Simulation summary

Q: What does HSE give for V_Se⁰ in orthorhombic Sn₄SeTe₃ (Cmmm) (32-site supercell, all Δμ = 0 relative to the elemental phases) (remark: doubtful: it includes the strain energy of another functional's geometry)?
A: The formation energy is 2.4 eV.

Task: estimate the r²SCAN result for V_La⁰ (site 2 of 2) in tetragonal La₃TiPd₁₂ (P4/mmm) (32-site supercell, all Δμ = 0 relative to the elemental phases).
Answer: formation energy 4.8 eV

Task: estimate the GGA-PBEsol result for Sn_Nb⁰ in tetragonal TiNb₂Sn (P4₂/mmc) (32-site supercell, all Δμ = 0 relative to the elemental phases).
Answer: formation energy 0.1 eV

Q: What does GGA-PBEsol give for a neutral Ni interstitial in NiZnAs (P4/nmm) (24-atom cell, from the pure elements)?
A: The formation energy is 0.3 eV.

Task: estimate the r²SCAN result for In_Ga⁰ (next to 4 Sb) in tetragonal InGa₃P₂Sb₂ (P4̄m2) (32-site supercell, all Δμ = 0 relative to the elemental phases).
Answer: formation energy 0.3 eV

Task: estimate the r²SCAN+SOC result for V_Ti⁰ (6-fold site) in monoclinic Ti₁₀PdSb₅ (C2) (32-site supercell, all Δμ = 0 relative to the elemental phases) (remark: doubtful: it includes the strain energy of another functional's geometry).
Answer: formation energy 1.8 eV

Q: What does GGA-PBEsol give for V_Pt⁰ (site 1 of 2) in monoclinic Ba₈Pt₃Pd₂ (C2/m) (26-site supercell, all Δμ = 0 relative to the elemental phases)?
A: The formation energy is 0.9 eV.

Task: estimate the HSE result for Bᵢ⁰ in tetragonal RuRh₂Al₃ (P4/mmm) (24-site supercell, all Δμ = 0 relative to the elemental phases) (remark: doubtful: it includes the strain energy of another functional's geometry).
Answer: formation energy 2.2 eV

Task: estimate the optB88-vdW result for Pd_Ti⁰ in tetragonal Ti₄PdS₈ (I4̄m2) (26-site supercell, all Δμ = 0 relative to the elemental phases) (remark: doubtful: it includes the strain energy of another functional's geometry).
Answer: formation energy 3.6 eV

Task: estimate the GAM result for V_Se⁰ (site 5 of 7) in monoclinic Cd₄Zn₄Se₇Te (Pm) (32-site supercell, all Δμ = 0 relative to the elemental phases) (remark: doubtful: it includes the strain energy of another functional's geometry).
Answer: formation energy 1.8 eV

Task: estimate the PET-MAD-S 1.6 (machine-learned potential) result for V_N⁰ (site 3 of 3) in orthorhombic HfTi₇N₄ (Imm2) (36-site supercell, all Δμ = 0 relative to the elemental phases).
Answer: formation energy 4.7 eV

Q: What does r²SCAN+SOC give for Nb_Te⁰ (site 2 of 3) in orthorhombic Nb₄GaTe₆Se₂ (Imm2) (26-site supercell, all Δμ = 0 relative to the elemental phases) (remark: doubtful: it includes the strain energy of another functional's geometry)?
A: The formation energy is 3.0 eV.

Task: estimate the PET-OMat-S (machine-learned potential) result for a neutral Mo vacancy in MoCr4Ir (F-43m) (24-atom cell, from the pure elements).
Answer: formation energy 3.1 eV

Task: estimate the DFT-LDA result for Ga_Mg⁰ in cubic MgLaCuGa (F4̄3m) (32-site supercell, all Δμ = 0 relative to the elemental phases) (remark: doubtful: it includes the strain energy of another functional's geometry).
Answer: formation energy 0.3 eV

Q: What does r²SCAN give for Ag_Mo⁰ (site 3 of 3) in tetragonal Mo₇Ag (P4/mmm) (32-atom supercell, Ag-rich conditions)?
A: The formation energy is 1.9 eV.

Task: estimate the GGA-PBEsol result for V_Ga⁰ in tetragonal Ga₂Sn₂Bi (I4/mmm) (25-site supercell, all Δμ = 0 relative to the elemental phases).
Answer: formation energy 0.4 eV

Q: What does r²SCAN+rVV10 give for Ga_Cr⁰ in orthorhombic MgCrGaS₄ (Imma) (28-site supercell, all Δμ = 0 relative to the elemental phases)?
A: The formation energy is 1.0 eV.

Task: estimate the r²SCAN result for a neutral O interstitial in Ga5AlN3Sb3 (Cm) (36-atom cell, from the pure elements).
Answer: formation energy -2.7 eV

Task: estimate the GGA-PBEsol result for a neutral Si vacancy in SrCaSiO4 (P21/m) (28-atom cell, from the pure elements).
Answer: formation energy 11.2 eV

Task: estimate the SevenNet-l3i5 (machine-learned potential) result for V_Au⁰ (site 1 of 4) in triclinic Au₇Sb₃ (P1̄) (30-atom supercell, Au-rich conditions).
Answer: formation energy -0.2 eV

Q: What does r²SCAN give for V_Ba⁰ (9-fold site) in tetragonal Ba₃Ru₂O₇ (I4/mmm) (24-site supercell, all Δμ = 0 relative to the elemental phases)?
A: The formation energy is 5.8 eV.

Task: estimate the HSE result for V_Te⁰ (site 5 of 8) in monoclinic MgCd₅Hg₂Te₈ (Pm) (32-site supercell, all Δμ = 0 relative to the elemental phases) (remark: doubtful: it includes the strain energy of another functional's geometry).
Answer: formation energy -0.1 eV

Task: estimate the r²SCAN+rVV10 result for Rbᵢ⁰ in tetragonal RbTlClBr (P4/mmm) (32-site supercell, all Δμ = 0 relative to the elemental phases).
Answer: formation energy 0.4 eV

Q: What does MACE-MPA-0 (machine-learned potential) give for V_Al⁰ (4-fold site) in trigonal NiZn₂Al₆ (P31m) (27-site supercell, all Δμ = 0 relative to the elemental phases)?
A: The formation energy is 0.8 eV.

Task: estimate the BEEF-vdW result for Oᵢ⁰ in monoclinic Ca₆Al₂O (C2/m) (36-site supercell, all Δμ = 0 relative to the elemental phases) (remark: doubtful: it includes the strain energy of another functional's geometry).
Answer: formation energy -6.4 eV

Task: estimate the MACE-MPA-0 (machine-learned potential) result for V_Ca⁰ in hexagonal Na₃Ca₃AlP₄ (P6₃mc) (44-site supercell, all Δμ = 0 relative to the elemental phases).
Answer: formation energy 3.1 eV

Q: What does PET-OMat-S (machine-learned potential) give for neutral antisite vanadium on the tantalum sublattice in cubic ZrTaV₄ (F4̄3m) (24-site supercell, all Δμ = 0 relative to the elemental phases)?
A: The formation energy is 0.7 eV.

Q: What does GGA-PBEsol give for a neutral Ti-on-Ru antisite (next to 3 Ta and 5 Ti) in Ti4TaRu3Cu2 (Cm) (30-atom cell, from the pure elements)?
A: The formation energy is 1.4 eV.

Task: estimate the GGA-PBEsol result for V_Pt⁰ (site 5 of 7) in monoclinic Pt₁₁Al₅ (P2/m) (32-atom supercell, Pt-rich conditions).
Answer: formation energy 2.0 eV

Task: estimate the r²SCAN+SOC result for Cuᵢ⁰ in triclinic GaAl₂N₂As (P1) (24-site supercell, all Δμ = 0 relative to the elemental phases) (remark: doubtful: it includes the strain energy of another functional's geometry).
Answer: formation energy 2.3 eV

Q: What does BEEF-vdW give for W_Nb⁰ (site 1 of 5) in tetragonal Nb₁₄WZn (P4/mmm) (32-site supercell, all Δμ = 0 relative to the elemental phases) (remark: doubtful: it includes the strain energy of another functional's geometry)?
A: The formation energy is 0.0 eV.

Task: estimate the r²SCAN result for V_Ce⁰ in cubic Ce₄Rh₁₂Si (Im3̄m) (34-site supercell, all Δμ = 0 relative to the elemental phases).
Answer: formation energy 5.8 eV